Calculated properties

Nb on Ir's site in IrAl (Pm-3m) was studied in RPBE on r2SCAN geometries, where its magnetic moment of Nb equals 0.31 μB. Within optB86b-vdW on r2SCAN geometries, Nb_Rh in RhAl (Pm-3m) is found to have a magnetic moment of Nb of 0 μB.